Relaxed structures from a DFT study of Co substituting for Si at the coincidence interface of B20 CoSi(001) with Ti(0001)

They can include metastable forms and reference structures, such as a clean host or a free molecule. Learned potentials proposed many of the starting structures, and made any amorphous part.

A slab (Co73Si71Ti60, net moment 17.3 μB), relaxed in r2SCAN with the first 39 atoms held:
204
Lattice="8.7644 0 0 -4.3822 13.1466 0 0 0 33.56" pbc="T T F"
Ti 4.428 11.947 12.849
Ti 0.111 4.222 12.916
Ti 4.551 6.603 12.919
Ti 4.497 1.356 13.08
Ti 0.084 9.249 13.068
Ti 2.911 4.484 13.382
Ti -1.334 6.698 13.352
Ti -2.708 9.281 13.414
Ti 7.466 1.507 13.534
Ti 1.796 1.921 13.504
Ti 6.134 4.07 13.548
Ti 3.014 9.566 13.54
Ti 1.827 7.018 13.574
Ti 1.752 12.111 13.559
Ti -1.797 12.254 13.624
Si -0.18 3.221 15.232
Si 4.22 3.202 15.201
Co 0.727 5.451 15.152
Co 5.112 5.558 15.16
Si 4.209 7.787 15.181
Co 0.829 9.996 15.248
Co 0.681 0.978 15.3
Co 5.21 1.097 15.277
Si -0.12 7.792 15.267
Co 5.079 10.062 15.31
Si 4.046 12.08 15.295
Si -0.081 12.095 15.434
Si 2.914 1.052 15.899
Si -1.48 5.448 15.858
Si 2.891 5.506 15.888
Si -1.456 9.915 15.897
Co 2.01 3.299 16.046
Co -2.36 7.752 16.024
Co 6.377 3.297 16.123
Co 2.012 7.764 16.122
Si 7.277 1.048 16.164
Si 2.903 9.891 16.159
Co -2.349 12.098 16.213
Co 1.991 12.1 16.318
Co 3.328 6.803 5.06
Ti 5.599 5.803 6.438
Ti 1.499 8.243 6.41
Ti -0.002 0.359 6.541
Ti 5.693 0.483 6.53
Ti 4.368 3.033 6.534
Ti 1.316 3.099 6.514
Ti 0.07 5.622 6.503
Ti 4.373 8.261 6.523
Ti -3.042 11.061 6.532
Ti 0.055 10.866 6.582
Ti 7.355 3.237 6.835
Ti 3.008 0.567 6.861
Ti -1.316 8.463 6.865
Ti 2.992 11.074 6.893
Ti 2.938 5.774 6.965
Ti -1.501 6.406 8.582
Ti 7.294 1.187 8.652
Ti 1.258 1.503 8.711
Ti 2.904 3.74 8.703
Ti 5.617 4.174 8.696
Ti 1.194 6.823 8.743
Ti 2.894 9.063 8.69
Ti -3.11 9.438 8.693
Ti -1.464 11.698 8.704
Ti 1.249 12.072 8.752
Ti 4.579 1.546 9.042
Ti 0.191 4.191 8.981
Ti 4.597 6.816 9.022
Ti 4.566 12.053 9.047
Ti 0.201 9.48 9.064
Ti 2.822 5.688 10.825
Ti 7.197 3.009 10.908
Ti -1.581 8.255 10.875
Ti 2.751 10.917 10.91
Ti 2.802 0.411 10.989
Ti 6.258 0.42 11.15
Ti 1.84 3.09 11.091
Ti 6.266 5.609 11.08
Ti 0.195 6.156 11.135
Ti 1.835 8.335 11.138
Ti -2.537 10.914 11.139
Ti 0.168 0.892 11.167
Ti 4.499 3.495 11.227
Ti 4.483 8.755 11.168
Ti 0.1 11.421 11.278
Co 4.208 6.795 17.34
Co -0.154 2.401 17.425
Co 4.192 2.366 17.384
Si 0.704 4.636 17.389
Si 5.064 4.642 17.401
Co -0.19 6.768 17.356
Si 5.095 9.033 17.445
Si 0.698 0.237 17.529
Si 5.06 0.256 17.549
Si 0.688 9.016 17.478
Co -0.199 11.127 17.488
Co 4.213 11.191 17.508
Si 2.066 2.447 18.24
Si 2.067 6.809 18.228
Si 6.437 6.814 18.19
Si 6.438 2.445 18.281
Co -1.435 4.573 18.285
Co 2.941 4.586 18.274
Co -1.45 8.945 18.324
Co 2.947 8.95 18.348
Si -2.322 11.181 18.319
Co 2.943 0.195 18.366
Co 7.321 0.206 18.407
Si 2.068 11.19 18.373
Co 0.751 1.14 19.63
Co 5.11 1.137 19.639
Si -0.128 3.277 19.649
Si 4.244 3.277 19.639
Co 0.736 5.5 19.563
Co 5.124 5.505 19.561
Si -0.136 7.625 19.639
Si 4.262 7.63 19.64
Co 0.734 9.859 19.637
Co 5.122 9.863 19.632
Si -0.137 12.018 19.704
Si 4.261 12.028 19.708
Si -1.501 5.457 20.44
Si 2.884 5.458 20.439
Si 2.876 1.08 20.493
Si 7.259 1.082 20.506
Co 2.018 3.327 20.511
Co 6.39 3.323 20.516
Co -2.37 7.678 20.514
Co 2.006 7.677 20.513
Si -1.501 9.813 20.484
Si 2.884 9.813 20.497
Co -2.365 12.072 20.553
Co 2.004 12.073 20.57
Co -0.182 2.404 21.8
Co 4.192 2.403 21.803
Si 0.692 4.642 21.835
Si 5.069 4.64 21.834
Co -0.192 6.765 21.799
Co 4.191 6.767 21.796
Co -0.194 11.134 21.829
Co 4.185 11.148 21.817
Si 0.69 0.254 21.867
Si 5.067 0.254 21.873
Si 0.692 8.997 21.871
Si 5.071 8.996 21.855
Co 2.931 0.206 22.735
Co 7.315 0.204 22.733
Si 2.056 2.453 22.66
Si 6.441 2.451 22.66
Co -1.445 4.592 22.713
Co 2.932 4.593 22.713
Si 2.064 6.825 22.669
Si 6.441 6.83 22.671
Co -1.446 8.971 22.744
Co 2.926 8.954 22.729
Si -2.324 11.208 22.688
Si 2.06 11.197 22.696
Co 0.749 1.139 23.996
Co 5.131 1.141 23.992
Co 0.742 5.521 23.987
Co 5.129 5.508 23.972
Co 0.744 9.894 24.02
Co 5.119 9.894 23.959
Si -0.141 3.276 24.063
Si 4.242 3.279 24.062
Si -0.151 7.653 24.086
Si 4.253 7.675 24.119
Si -0.149 12.027 24.084
Si 4.235 12.026 24.09
Si 2.875 1.08 24.881
Si 7.257 1.07 24.883
Co 1.99 3.3 24.877
Co 6.38 3.298 24.873
Si -1.511 5.458 24.872
Si 2.869 5.453 24.874
Co -2.385 7.666 24.884
Co 1.982 7.684 24.907
Si -1.595 9.834 24.933
Si 2.92 9.836 24.889
Co -2.4 12.083 24.895
Co 1.986 12.066 24.895
Co -0.142 2.368 26.161
Co 4.246 2.371 26.158
Co 4.227 6.677 26.167
Co -0.15 6.75 26.189
Co -0.156 11.132 26.18
Co 4.254 11.155 26.212
Si 5.118 0.224 26.441
Si 0.731 4.603 26.433
Si 5.113 4.573 26.434
Si 0.743 0.236 26.468
Si 0.691 8.99 26.464
Co 2.937 0.187 26.996
Co 7.305 0.175 27.007
Si 2.1 2.369 27.045
Si 6.48 2.372 27.044
Co -1.459 4.536 26.99
Co 2.915 4.523 26.995
Si 6.426 6.714 26.996
Co -1.545 8.934 27
Co 2.918 8.966 26.975
Si 2.097 6.721 27.061
Si -2.299 11.19 27.083
Si 2.09 11.157 27.062

A slab (Co73Si71Ti60, net moment 15.2 μB), relaxed in r2SCAN with the first 39 atoms held:
204
Lattice="8.7644 0 0 -4.3822 13.1466 0 0 0 33.56" pbc="T T F"
Ti 4.428 11.947 12.849
Ti 0.111 4.222 12.916
Ti 4.551 6.603 12.919
Ti 4.497 1.356 13.08
Ti 0.084 9.249 13.068
Ti 2.911 4.484 13.382
Ti -1.334 6.698 13.352
Ti -2.708 9.281 13.414
Ti 7.466 1.507 13.534
Ti 1.796 1.921 13.504
Ti 6.134 4.07 13.548
Ti 3.014 9.566 13.54
Ti 1.827 7.018 13.574
Ti 1.752 12.111 13.559
Ti -1.797 12.254 13.624
Si -0.18 3.221 15.232
Si 4.22 3.202 15.201
Co 0.727 5.451 15.152
Co 5.112 5.558 15.16
Si 4.209 7.787 15.181
Co 0.829 9.996 15.248
Co 0.681 0.978 15.3
Co 5.21 1.097 15.277
Si -0.12 7.792 15.267
Co 5.079 10.062 15.31
Si 4.046 12.08 15.295
Si -0.081 12.095 15.434
Si 2.914 1.052 15.899
Si -1.48 5.448 15.858
Si 2.891 5.506 15.888
Si -1.456 9.915 15.897
Co 2.01 3.299 16.046
Co -2.36 7.752 16.024
Co 6.377 3.297 16.123
Co 2.012 7.764 16.122
Si 7.277 1.048 16.164
Si 2.903 9.891 16.159
Co -2.349 12.098 16.213
Co 1.991 12.1 16.318
Ti 6.491 0.735 5.474
Ti 1.373 3.065 6.481
Ti 0.115 5.653 6.497
Ti 5.723 5.652 6.499
Ti 4.449 8.249 6.52
Ti 1.32 8.442 6.498
Ti -3.121 10.947 6.542
Ti -0.001 11.024 6.524
Ti 0.146 0.365 6.578
Ti 4.712 2.744 6.632
Ti 2.873 0.62 6.788
Ti 7.464 3.265 6.842
Ti 3.017 5.83 6.833
Ti -1.39 8.481 6.812
Ti 2.912 11.292 6.854
Co 5.055 0.124 7.035
Ti 7.16 1.154 8.503
Ti 2.954 3.77 8.597
Ti -1.445 6.438 8.584
Ti 2.941 9.134 8.604
Ti 1.294 6.845 8.677
Ti -3.091 9.434 8.718
Ti -1.479 11.78 8.693
Ti 1.208 1.572 8.782
Ti 5.649 4.137 8.752
Ti 1.258 12.007 8.905
Ti 0.238 4.225 8.979
Ti 4.61 6.819 8.964
Ti 0.159 9.482 9.008
Ti 4.528 12.093 9.065
Ti 4.497 1.531 9.182
Ti 2.846 5.689 10.806
Ti 7.214 2.999 10.875
Ti -1.573 8.256 10.902
Ti 2.76 10.892 10.948
Ti 2.763 0.404 11.049
Ti 6.253 0.415 11.143
Ti 1.858 3.102 11.076
Ti 6.275 5.618 11.077
Ti 0.212 6.157 11.109
Ti 1.826 8.339 11.103
Ti -2.575 10.911 11.128
Ti 0.145 0.904 11.178
Ti 4.508 3.504 11.241
Ti 4.473 8.729 11.153
Ti 0.065 11.395 11.294
Co 4.208 6.795 17.34
Co -0.154 2.401 17.425
Co 4.193 2.366 17.384
Si 0.704 4.636 17.39
Si 5.064 4.642 17.401
Co -0.189 6.769 17.356
Si 5.096 9.033 17.445
Si 0.698 0.237 17.529
Si 5.061 0.256 17.549
Si 0.687 9.016 17.478
Co -0.199 11.127 17.488
Co 4.213 11.191 17.508
Si 2.066 2.447 18.24
Si 2.067 6.809 18.228
Si 6.437 6.814 18.189
Si 6.438 2.445 18.281
Co -1.435 4.573 18.285
Co 2.942 4.586 18.274
Co -1.45 8.946 18.325
Co 2.947 8.95 18.348
Si -2.322 11.181 18.319
Co 2.943 0.196 18.366
Co 7.321 0.206 18.407
Si 2.068 11.19 18.373
Co 0.751 1.14 19.63
Co 5.11 1.137 19.639
Si -0.128 3.277 19.649
Si 4.244 3.277 19.639
Co 0.736 5.5 19.564
Co 5.124 5.505 19.561
Si -0.136 7.625 19.638
Si 4.262 7.63 19.64
Co 0.734 9.859 19.637
Co 5.122 9.863 19.632
Si -0.137 12.018 19.704
Si 4.261 12.028 19.708
Si -1.501 5.457 20.44
Si 2.884 5.458 20.439
Si 2.876 1.081 20.493
Si 7.259 1.082 20.506
Co 2.018 3.327 20.511
Co 6.39 3.323 20.516
Co -2.37 7.678 20.514
Co 2.006 7.677 20.513
Si -1.501 9.813 20.484
Si 2.884 9.813 20.497
Co -2.365 12.072 20.553
Co 2.003 12.073 20.57
Co -0.182 2.404 21.8
Co 4.192 2.403 21.803
Si 0.692 4.642 21.835
Si 5.069 4.64 21.834
Co -0.192 6.765 21.799
Co 4.191 6.768 21.795
Co -0.195 11.134 21.83
Co 4.186 11.149 21.817
Si 0.689 0.254 21.867
Si 5.067 0.254 21.873
Si 0.692 8.996 21.871
Si 5.07 8.996 21.855
Co 2.931 0.206 22.735
Co 7.315 0.204 22.733
Si 2.056 2.453 22.66
Si 6.441 2.451 22.66
Co -1.445 4.592 22.713
Co 2.932 4.594 22.713
Si 2.064 6.825 22.669
Si 6.441 6.83 22.67
Co -1.446 8.972 22.744
Co 2.926 8.954 22.728
Si -2.325 11.208 22.688
Si 2.06 11.198 22.695
Co 0.749 1.139 23.996
Co 5.131 1.141 23.993
Co 0.742 5.521 23.987
Co 5.129 5.508 23.972
Co 0.744 9.894 24.02
Co 5.119 9.893 23.959
Si -0.141 3.276 24.063
Si 4.242 3.28 24.062
Si -0.15 7.653 24.085
Si 4.253 7.675 24.118
Si -0.149 12.027 24.084
Si 4.235 12.026 24.09
Si 2.875 1.08 24.881
Si 7.257 1.07 24.883
Co 1.989 3.3 24.877
Co 6.38 3.298 24.873
Si -1.511 5.459 24.873
Si 2.869 5.453 24.873
Co -2.385 7.666 24.884
Co 1.982 7.684 24.907
Si -1.596 9.834 24.934
Si 2.92 9.836 24.887
Co -2.4 12.083 24.895
Co 1.987 12.066 24.895
Co -0.142 2.368 26.162
Co 4.246 2.371 26.158
Co 4.227 6.678 26.167
Co -0.15 6.75 26.189
Co -0.156 11.132 26.18
Co 4.254 11.154 26.213
Si 5.118 0.224 26.441
Si 0.73 4.603 26.433
Si 5.113 4.574 26.433
Si 0.743 0.236 26.468
Si 0.692 8.99 26.464
Co 2.938 0.187 26.996
Co 7.305 0.175 27.007
Si 2.1 2.369 27.045
Si 6.48 2.372 27.044
Co -1.459 4.536 26.99
Co 2.915 4.524 26.995
Si 6.426 6.714 26.996
Co -1.543 8.934 27
Co 2.92 8.967 26.974
Si 2.096 6.721 27.061
Si -2.298 11.19 27.084
Si 2.09 11.157 27.062

A slab (Co73Si71Ti60, net moment 17.7 μB), relaxed in r2SCAN with the first 39 atoms held:
204
Lattice="8.7644 0 0 -4.3822 13.1466 0 0 0 33.56" pbc="T T F"
Ti 4.428 11.947 12.849
Ti 0.111 4.222 12.916
Ti 4.551 6.603 12.919
Ti 4.497 1.356 13.08
Ti 0.084 9.249 13.068
Ti 2.911 4.484 13.382
Ti -1.334 6.698 13.352
Ti -2.708 9.281 13.414
Ti 7.466 1.507 13.534
Ti 1.796 1.921 13.504
Ti 6.134 4.07 13.548
Ti 3.014 9.566 13.54
Ti 1.827 7.018 13.574
Ti 1.752 12.111 13.559
Ti -1.797 12.254 13.624
Si -0.18 3.221 15.232
Si 4.22 3.202 15.201
Co 0.727 5.451 15.152
Co 5.112 5.558 15.16
Si 4.209 7.787 15.181
Co 0.829 9.996 15.248
Co 0.681 0.978 15.3
Co 5.21 1.097 15.277
Si -0.12 7.792 15.267
Co 5.079 10.062 15.31
Si 4.046 12.08 15.295
Si -0.081 12.095 15.434
Si 2.914 1.052 15.899
Si -1.48 5.448 15.858
Si 2.891 5.506 15.888
Si -1.456 9.915 15.897
Co 2.01 3.299 16.046
Co -2.36 7.752 16.024
Co 6.377 3.297 16.123
Co 2.012 7.764 16.122
Si 7.277 1.048 16.164
Si 2.903 9.891 16.159
Co -2.349 12.098 16.213
Co 1.991 12.1 16.318
Ti 1.375 12.991 5.585
Ti 4.37 3.007 6.447
Ti 1.345 3.053 6.468
Ti 0.133 5.601 6.519
Ti 5.728 5.729 6.483
Ti 4.415 8.312 6.518
Ti 1.342 8.371 6.504
Ti -3.041 11.222 6.534
Ti 8.452 0.365 6.59
Ti -0.105 10.851 6.622
Ti 3.228 0.371 6.843
Ti 7.389 3.265 6.761
Ti 3.018 5.885 6.832
Ti 2.986 10.994 6.84
Ti -1.373 8.415 6.881
Co 5.829 1.429 7.068
Ti 1.372 1.432 8.628
Ti 2.904 3.834 8.618
Ti -1.448 6.376 8.612
Ti 1.254 12.182 8.558
Ti 5.63 4.1 8.68
Ti 1.254 6.799 8.7
Ti 2.918 9.045 8.674
Ti -3.114 9.454 8.666
Ti 7.376 1.266 8.831
Ti -1.453 11.696 8.799
Ti 0.195 4.142 8.98
Ti 4.631 6.818 8.966
Ti 4.541 12.054 9.047
Ti 4.514 1.578 9.145
Ti 0.214 9.47 9.07
Ti 2.837 5.699 10.819
Ti -1.579 8.266 10.876
Ti 2.731 10.928 10.885
Ti 2.794 0.403 11.045
Ti 7.187 3.044 10.985
Ti 1.841 3.085 11.046
Ti 6.238 0.409 11.147
Ti 6.256 5.625 11.081
Ti 0.204 6.152 11.114
Ti 1.839 8.336 11.138
Ti 0.175 0.887 11.154
Ti 4.485 3.515 11.228
Ti 4.479 8.755 11.155
Ti -2.552 10.911 11.156
Ti 0.101 11.418 11.269
Co 4.208 6.795 17.341
Co -0.154 2.402 17.425
Co 4.192 2.366 17.385
Si 0.704 4.636 17.389
Si 5.064 4.642 17.401
Co -0.189 6.769 17.356
Si 5.095 9.033 17.445
Si 0.698 0.237 17.529
Si 5.06 0.257 17.549
Si 0.687 9.016 17.478
Co -0.199 11.127 17.488
Co 4.213 11.191 17.508
Si 2.066 2.447 18.24
Si 2.067 6.81 18.228
Si 6.437 6.814 18.189
Si 6.438 2.445 18.281
Co -1.435 4.573 18.285
Co 2.942 4.587 18.274
Co -1.45 8.946 18.324
Co 2.947 8.951 18.348
Si -2.322 11.181 18.319
Co 2.943 0.196 18.366
Co 7.321 0.206 18.407
Si 2.068 11.19 18.373
Co 0.751 1.141 19.63
Co 5.11 1.137 19.639
Si -0.128 3.277 19.649
Si 4.244 3.277 19.639
Co 0.736 5.501 19.563
Co 5.124 5.505 19.561
Si -0.136 7.625 19.638
Si 4.262 7.63 19.64
Co 0.734 9.859 19.637
Co 5.122 9.863 19.632
Si -0.137 12.019 19.704
Si 4.261 12.029 19.708
Si -1.501 5.457 20.44
Si 2.884 5.458 20.439
Si 2.876 1.081 20.493
Si 7.259 1.082 20.506
Co 2.018 3.327 20.512
Co 6.389 3.323 20.516
Co -2.37 7.678 20.514
Co 2.006 7.678 20.513
Si -1.501 9.813 20.484
Si 2.884 9.813 20.497
Co -2.365 12.073 20.553
Co 2.004 12.073 20.57
Co -0.182 2.405 21.8
Co 4.192 2.403 21.803
Si 0.692 4.642 21.835
Si 5.069 4.64 21.834
Co -0.192 6.765 21.799
Co 4.191 6.768 21.795
Co -0.194 11.134 21.829
Co 4.185 11.149 21.817
Si 0.689 0.254 21.867
Si 5.067 0.254 21.873
Si 0.692 8.997 21.872
Si 5.071 8.996 21.855
Co 2.931 0.207 22.735
Co 7.315 0.204 22.733
Si 2.056 2.453 22.66
Si 6.441 2.451 22.66
Co -1.445 4.592 22.713
Co 2.932 4.594 22.713
Si 2.064 6.825 22.669
Si 6.441 6.83 22.671
Co -1.446 8.972 22.744
Co 2.926 8.955 22.728
Si -2.324 11.208 22.688
Si 2.059 11.198 22.696
Co 0.749 1.139 23.996
Co 5.131 1.141 23.992
Co 0.742 5.522 23.987
Co 5.129 5.508 23.972
Co 0.745 9.894 24.02
Co 5.118 9.894 23.958
Si -0.141 3.276 24.063
Si 4.242 3.28 24.062
Si -0.151 7.654 24.086
Si 4.253 7.675 24.119
Si -0.149 12.027 24.083
Si 4.235 12.027 24.09
Si 2.875 1.08 24.881
Si 7.257 1.071 24.883
Co 1.989 3.301 24.877
Co 6.38 3.299 24.873
Si -1.511 5.459 24.872
Si 2.869 5.453 24.874
Co -2.385 7.666 24.884
Co 1.982 7.684 24.907
Si -1.596 9.835 24.934
Si 2.92 9.836 24.888
Co -2.4 12.083 24.895
Co 1.986 12.066 24.895
Co -0.142 2.368 26.161
Co 4.246 2.371 26.158
Co 4.227 6.678 26.167
Co -0.15 6.751 26.19
Co -0.156 11.133 26.181
Co 4.254 11.155 26.213
Si 5.118 0.225 26.441
Si 0.73 4.603 26.433
Si 5.113 4.574 26.434
Si 0.743 0.237 26.469
Si 0.691 8.991 26.464
Co 2.937 0.187 26.996
Co 7.304 0.176 27.007
Si 2.1 2.369 27.045
Si 6.479 2.372 27.044
Co -1.459 4.537 26.99
Co 2.915 4.523 26.995
Si 6.426 6.714 26.996
Co -1.544 8.934 27
Co 2.918 8.967 26.975
Si 2.096 6.721 27.061
Si -2.299 11.19 27.084
Si 2.09 11.158 27.062
